| Compound | Symmetry | System | Theory | Remark | Result |
|---|---|---|---|---|---|
| Hf4RhCu | P4/mmm | Ag substituting for Cu, 1 in 4 | hybrid DFT (HSE06) | - | DOS within ~0.4 eV of E_F 0.465 states/eV per atom |
| WCrCN | P3m1 | O_N defect, site fraction 1/9 | DFT (LDA) | - | DOS within ~0.4 eV of E_F 0.531 states/eV per atom; electron spin polarization in an energy window around E_F 10.45 %; total magnetization of the cell 2.504 Bohr magnetons; largest local spin magnetic moment μ_spin 1.040 Bohr magnetons |
| Al4FeY | Pmma | Ti_Y defect, site fraction 1/4 | SCAN+rVV10 | - | DOS within ~0.4 eV of E_F 0.434 states/eV per atom |
| CdSn3Te4 | P4/mmm | Sb substituting for Sn (site 1 of 2), 1 in 12 | BEEF-vdW | doubtful | DOS within ~0.4 eV of E_F 0.210 states/eV per atom |
| Cu3Si | Pmmn | - | DFT (LDA) | - | DOS within ~0.4 eV of E_F 0.259 states/eV per atom |
| Pt2B | P63/mmc | Hf substituting for Pt, 2.78% Hf | BEEF-vdW | - | DOS within ~0.4 eV of E_F 0.455 states/eV per atom |
| CuNi3Co3 | P63/m | - | DFT (LDA) | - | DOS within ~0.4 eV of E_F 1.222 states/eV per atom; electron spin polarization in an energy window around E_F -67.36 %; largest local spin magnetic moment μ_spin 1.604 Bohr magnetons |
| AuPt3Sr2Ge4 | P-4m2 | V_Ge^× defect (site 2 of 3), 30 atoms/cell | r2SCAN+SOC | - | DOS within ~0.4 eV of E_F 0.425 states/eV per atom |
| Sn4GeSi3 | R3m | Al_Sn defect (site 1 of 4), site fraction 1/16 | DFT (r2SCAN) | - | DOS within ~0.4 eV of E_F 0.145 states/eV per atom |
| Pt4BiSb3As4 | R3 | - | hybrid DFT (HSE06) | - | DOS within ~0.4 eV of E_F 0.081 states/eV per atom |
| Zr6HfN7 | C2/m | V_N^× defect (site 2 of 4), 28 atoms/cell | DFT (r2SCAN) | - | DOS within ~0.4 eV of E_F 0.324 states/eV per atom |
| La2Y4Sn3O2 | I4/mmm | neutral Y-on-Sn antisite (9-fold site), 33-atom cell | DFT (r2SCAN) | - | DOS within ~0.4 eV of E_F 0.523 states/eV per atom |
| V6RuPd | Pm-3 | neutral Pd-on-Ru antisite, 32-atom cell | BEEF-vdW | - | DOS within ~0.4 eV of E_F 1.092 states/eV per atom |
| ZnPt3Ba2Si4 | P-4m2 | B_i^× defect, 30 atoms/cell | GAM | - | DOS within ~0.4 eV of E_F 0.421 states/eV per atom |
| delta-Al3FeSi2 | Pbcn | Ni_Fe defect, site fraction 1/4 | MS-B86bl | - | DOS within ~0.4 eV of E_F 0.225 states/eV per atom |
| ScTaFe4 | F-43m | neutral Ta-on-Sc antisite, 24-atom cell | DFT (r2SCAN) | - | DOS within ~0.4 eV of E_F 0.625 states/eV per atom; electron spin polarization in an energy window around E_F 10.50 %; total magnetization of the cell 30.07 Bohr magnetons; largest local spin magnetic moment μ_spin 2.458 Bohr magnetons |